## 2H-WTe2 [P63/mmc]
HSE06 results
electronic dielectric constant: 13.8
refraction index: 3.71
optical anisotropy Δn: 1.297
R (below Eg): 0.331
αel: 14.9 Å³ per formula unit

## Rb2P3 [Fmmm]
r2SCAN and r2SCAN+rVV10 results
electronic dielectric constant: 4.43
ionic dielectric constant: 2.52
refraction index: 2.10
optical anisotropy Δn: 0.308
R (below Eg): 0.127
αel: 19.8 Å³ per formula unit

## BeZnGe2As4 [I-4]
r2SCAN results
electronic dielectric constant: 12.2
ionic dielectric constant: 1.31
refraction index: 3.49
optical anisotropy Δn: 0.033
R (below Eg): 0.307
αel: 31.8 Å³ per formula unit

## Sr7CaIr2O12 [R32, #155]
PBEsol+U results
electronic dielectric constant: 6.38
ionic dielectric constant: 9.87
refraction index: 2.53
optical anisotropy Δn: 0.131
R (below Eg): 0.187
αel: 48.0 Å³ per formula unit

## SrNbO2N [Ima2]
HSE06 results
electronic dielectric constant: 5.48
refraction index: 2.34
optical anisotropy Δn: 0.159
R (below Eg): 0.161
αel: 9.62 Å³ per formula unit

## Dy3GaO6 [Cmc21, #36]
HSE06 results
electronic dielectric constant: 3.70
refraction index: 1.92
optical anisotropy Δn: 0.035
R (below Eg): 0.100
αel: 14.9 Å³ per formula unit

## baddeleyite-type TiO2 [P21/c]
HSE06 results
electronic dielectric constant: 6.08
refraction index: 2.47
optical anisotropy Δn: 0.107
R (below Eg): 0.179
αel: 4.36 Å³ per formula unit
observed: TiO2 (phase not stated): refractive index = 2.555 (single crystal, at 690.7 nm, 298 K); TiO2 (rutile, P42/mnm): electronic permittivity = 7.33 (low temperature), size of the birefringence = 0.279 (single crystal, at 650 nm)

## Ba2Cu(OH)6 [P21/c, #14]
HSE06 results
electronic dielectric constant: 2.99
refraction index: 1.73
optical anisotropy Δn: 0.032
R (below Eg): 0.071
αel: 15.5 Å³ per formula unit

## BaCa2Y6O12 [P-6, #174]
HSE06 results
electronic dielectric constant: 3.73
refraction index: 1.93
optical anisotropy Δn: 0.028
R (below Eg): 0.101
αel: 34.6 Å³ per formula unit

## Sr4GaRuO8 [Cmmm, #65]
r2SCAN and HSE06 results
electronic dielectric constant: 4.39
ionic dielectric constant: 15.5
refraction index: 2.10
optical anisotropy Δn: 0.072
R (below Eg): 0.125
αel: 24.1 Å³ per formula unit

## perovskite CaPbO3
r2SCAN results
remark: has imaginary modes
electronic dielectric constant: 5.42
refraction index: 2.33
optical anisotropy Δn: 0.045
R (below Eg): 0.159
αel: 9.73 Å³ per formula unit
largest ωLO among the polar modes: 623 cm-1

## CsCuF4 [I4/mcm, #140]
r2SCAN results
remark: has imaginary modes
electronic dielectric constant: 2.31
refraction index: 1.52
optical anisotropy Δn: 0.101
R (below Eg): 0.043
αel: 8.58 Å³ per formula unit
largest ωLO among the polar modes: 711 cm-1